## rhombohedral CuF3 (copper trifluoride) (space group R-3c), (10-10) in-plane biaxial strain of -1.2%
r2SCAN results
mean atomic volume: 11.6 Å^3/atom

## D022 titanium trialuminide
r2SCAN results
mean atomic volume: 15.6 Å^3/atom